Task: estimate the r²SCAN result for CaZn2P2 (P-3m1, No. 164).
Answer: formation enthalpy -0.85 eV atom⁻¹

Q: What does r²SCAN give for Ni9SnSi2 (P4/mmm, No. 123)?
A: The formation enthalpy is -0.32 eV atom⁻¹.

Q: What does r²SCAN give for Ba4O3 (R-3m)?
A: The formation enthalpy is -2.32 eV atom⁻¹.

Task: estimate the r2SCAN+rVV10 result for ScTe4 (P4/mcc, No. 124).
Answer: formation enthalpy -0.65 eV atom⁻¹

Task: estimate the r²SCAN result for Ba2YNbO6 (Fm-3m, No. 225).
Answer: formation enthalpy -3.40 eV atom⁻¹

Q: What does r²SCAN give for Hf2CN (P4/mmm, No. 123)?
A: The formation enthalpy is -1.56 eV atom⁻¹.

Task: estimate the r2SCAN+rVV10 result for Cu2BeGeSe4 (I-4, No. 82).
Answer: formation enthalpy -0.45 eV atom⁻¹

Task: estimate the r²SCAN result for Hf2Sn (P63/mmc).
Answer: formation enthalpy -0.32 eV atom⁻¹

Q: What does r²SCAN give for Sc5Ge3 (P63/mcm)?
A: The formation enthalpy is -0.92 eV atom⁻¹.

Q: What does r²SCAN give for NaNiSbO4 (Imma)?
A: The formation enthalpy is -1.56 eV atom⁻¹.

Task: estimate the r²SCAN result for Ta5Ga2Si (I4/mcm, No. 140).
Answer: formation enthalpy -0.43 eV atom⁻¹

Task: estimate the r2SCAN+rVV10 result for Ba2CaP2 (Cmcm).
Answer: formation enthalpy -1.28 eV atom⁻¹

Q: What does r²SCAN give for NbWNi6 (Pmm2, No. 25)?
A: The formation enthalpy is -0.18 eV atom⁻¹.

Task: estimate the r²SCAN result for LaCuOSe (P4/nmm).
Answer: formation enthalpy -2.22 eV atom⁻¹

Q: What does r²SCAN give for CuScSeS (C2/m)?
A: The formation enthalpy is -1.39 eV atom⁻¹.

Task: estimate the r²SCAN result for MnAl3 (Pnma, No. 62).
Answer: formation enthalpy -0.14 eV atom⁻¹
Measurements on MnAl3 (phase not stated) find a formation enthalpy of -15.3 kcal/mol (298 K).